Computed values

r2SCAN+rVV10 predicts that tantalum pentoxide (100) covered by molybdenum(110) (remark: this method failed a lab check: a work of adhesion's change between two substrates) has a work of separation of 1.91 J/m², a work of adhesion (at most twice the metal's surface energy) of 1.91 J/m² and a contact angle of 116 degrees.
r2SCAN+rVV10 predicts that P2/c GdTaO4(010) on F-43m ZnS(110) has a work of separation of 0.614 J/m², a shortest distance across of 2.05 Å and an interface dipole of -0.691 eV.
r2SCAN+rVV10 predicts that a bcc niobium(110)/monoclinic NdCuS2(001) junction (remark: this method failed a lab check: work of separation) has a work of separation of 2.25 J/m².
r2SCAN+rVV10 predicts that a tetragonal InGaSb2(100) [zincblende (110)]/tetragonal scandium vanadate (100) junction has a work of separation of 0.575 J/m², a shortest distance across of 2.30 Å and an interface dipole of -0.383 eV.
r2SCAN+rVV10 predicts that Fm-3m K2SiF6(110) on Fm-3m NaCl(110), fit 2 has a work of separation of 0.417 J/m², a shortest distance across of 2.68 Å and an interface dipole of -0.887 eV.
r2SCAN+rVV10 gives a hexagonal hafnium(10-10)/hexagonal gallium nitride (10-10) junction (remark: this method failed a lab check: work of separation) a work of separation of 4.22 J/m².
r2SCAN+rVV10 predicts that a hexagonal boron nitride (0001)/tetragonal germanium dioxide (110) junction has a work of separation of 0.342 J/m², a shortest distance across of 2.63 Å and an interface dipole of -0.0549 eV.
r2SCAN+rVV10 gives a rock-salt cadmium oxide (100)/orthorhombic molybdenum trioxide (100) junction a work of separation of 0.423 J/m², a shortest distance across of 2.52 Å and an interface dipole of -1.89 eV.
r2SCAN+rVV10 gives a bcc tungsten(110)/orthorhombic germanium monosulfide (100) junction, coincidence cell 2 (remark: this method failed a lab check: work of separation) a work of separation of 1.96 J/m².
r2SCAN+rVV10 predicts that a tetragonal germanium dioxide (100)/γ-Sr2GeSe4(010) junction has a work of separation of 0.584 J/m², a shortest distance across of 2.37 Å and an interface dipole of 1.92 eV.
r2SCAN+rVV10 gives Fm-3m Al(110) on P-1 Nb2Se9(010), fit 3 (remark: this method failed a lab check: work of separation) a work of separation of 1.06 J/m².
r2SCAN+rVV10 gives a rutile iridium oxide (100)/orthorhombic calcium sulfate (100) junction (remark: this method failed a lab check: work of separation) a work of separation of 0.483 J/m².
r2SCAN+rVV10 gives F-43m GaAs(100) on I4/mmm Ba4Sb2O(001) a work of separation of 0.791 J/m², a shortest distance across of 2.66 Å and an interface dipole of 1.37 eV.
r2SCAN+rVV10 gives a fcc copper(111)/orthorhombic V2B3(010) junction a work of separation of 3.68 J/m², a shortest distance across of 2.38 Å and a contact potential of 0.838 eV.
r2SCAN+rVV10 predicts that an orthorhombic Ca3GeO(110)/hexagonal molybdenum disulfide (0001) junction has a work of separation of 0.791 J/m², a shortest distance across of 2.51 Å and an interface dipole of -1.87 eV.
r2SCAN+rVV10 gives a cubic cesium lead bromide (110)/orthorhombic ScAlN2(110) [wurtzite (10-10)] junction, coincidence cell 2 a work of separation of 0.969 J/m², a shortest distance across of 2.39 Å and an interface dipole of 1.62 eV.
r2SCAN+rVV10 gives an orthorhombic AlInN2(100) [wurtzite (11-20)]/trigonal lanthanum oxyselenide (01-11) junction a work of separation of 1.50 J/m², a shortest distance across of 1.81 Å and an interface dipole of 1.33 eV.
r2SCAN+rVV10 predicts that a monoclinic Nb2Se3(10-1)/fcc copper(110) junction has a work of separation of 1.41 J/m², a shortest distance across of 2.34 Å and a contact potential of 0.258 eV.
r2SCAN+rVV10 predicts that an orthorhombic magnesium orthosilicate (100)/zircon-type hafnium silicate (110) junction has a work of separation of 0.710 J/m², a shortest distance across of 1.98 Å and an interface dipole of -0.165 eV.
r2SCAN+rVV10 gives a trirutile magnesium tantalate (101)/monoclinic scandium tantalate (010) junction a work of separation of 1.48 J/m², a shortest distance across of 1.97 Å and an interface dipole of -0.103 eV.
r2SCAN+rVV10 predicts that P213 PdGa(110) on P63/mmc Cr2AlC(0001) has a work of separation of 3.70 J/m², a shortest distance across of 2.42 Å and a contact potential of -0.302 eV.
r2SCAN+rVV10 predicts that a cubic boron phosphide (110)/orthorhombic strontium pyrotantalate (010) junction has a work of separation of 0.370 J/m², a shortest distance across of 3.06 Å and an interface dipole of -0.246 eV.
r2SCAN+rVV10 gives an orthorhombic Nb5B6(010)/orthorhombic nickel monosilicide (011) junction a work of separation of 4.25 J/m², a shortest distance across of 2.14 Å and a contact potential of -1.04 eV.
r2SCAN+rVV10 predicts that Ir(001) on ZnO(11−20) (wurtzite structure) (remark: this method failed a lab check: a work of adhesion's change between two substrates) has a work of separation of 1.94 J/m², a work of adhesion (at most twice the metal's surface energy) of 1.94 J/m² and a contact angle of 117 degrees.
r2SCAN+rVV10 predicts that a rhombohedral PdCoO2(01-15)/rhombohedral bismuth selenide (0001) junction (remark: this method failed a lab check: work of separation) has a work of separation of 1.33 J/m².
r2SCAN+rVV10 gives a cubic YbHg(100)/cubic scandium monosulfide (100) junction a work of separation of 1.61 J/m², a shortest distance across of 2.71 Å and a contact potential of 0.422 eV.
r2SCAN+rVV10 predicts that a monoclinic lanthanum tantalate (001)/tetragonal Si3Ge(112) [diamond structure (110)] junction, coincidence cell 2 has a work of separation of 1.39 J/m², a shortest distance across of 1.67 Å and an interface dipole of -1.47 eV.
r2SCAN+rVV10 predicts that a cubic ruthenium monosilicide (110)/cubic aluminum phosphide (110) junction has a work of separation of 2.01 J/m², a shortest distance across of 2.22 Å and an interface dipole of 0.652 eV.
r2SCAN+rVV10 predicts that a rhombohedral calcium cyanamide (01-12)/hexagonal boron nitride (0001) junction has a work of separation of 0.346 J/m², a shortest distance across of 2.98 Å and an interface dipole of 0.306 eV.
r2SCAN+rVV10 predicts that a B27-TiB(001)/fcc copper(111) junction has a work of separation of 3.55 J/m², a shortest distance across of 2.09 Å and a contact potential of -1.20 eV.
r2SCAN+rVV10 predicts that an orthorhombic magnesium silicon nitride (010)/rhombohedral alumina(01-12) junction has a work of separation of 3.48 J/m², a shortest distance across of 1.73 Å and an interface dipole of -0.397 eV.
r2SCAN+rVV10 gives corundum-structured alumina(0001) covered by molybdenum(110) (remark: this method failed a lab check: a work of adhesion's change between two substrates) a work of separation of 1.42 J/m², a work of adhesion (at most twice the metal's surface energy) of 1.42 J/m² and a contact angle of 125 degrees.